NH4CsF2 (Pnma, orthorhombic) by r2SCAN → formation energy -1.42 eV atom⁻¹